Computed values

rVV10 predicts that monoclinic Sn4HfS9Se (Cm, monoclinic) has an average volume per atom of 24 Å³ per atom.
PET-OMat-S (machine-learned potential) gives Co2NiAg (I4/mmm) an average volume per atom of 13 Å³ per atom.
WC predicts that rhombohedral La8As5S3 (R-3m, rhombohedral) has an average volume per atom of 27 Å³ per atom.
PET-OMat-S (machine-learned potential) predicts that monoclinic GaZnFe4 (C2/m, monoclinic) has an average volume per atom of 12 Å³ per atom.
DFT (PBEsol) predicts that rhombohedral Zn2HgCd2Se5 (R3m, rhombohedral) has an average volume per atom of 26 Å³ per atom.
DFT (r2SCAN) gives Y3Sc3SiSe3S2 (P1) an average volume per atom of 22 Å³ per atom.
DFT (PBEsol) predicts that monoclinic Sn2Au4SrBa3 (C2, monoclinic) has an average volume per atom of 29 Å³ per atom.
DFT (r2SCAN) predicts that trigonal Al3NiCo2 (P3m1, trigonal) (remark: doubtful) has an average volume per atom of 13 Å³ per atom.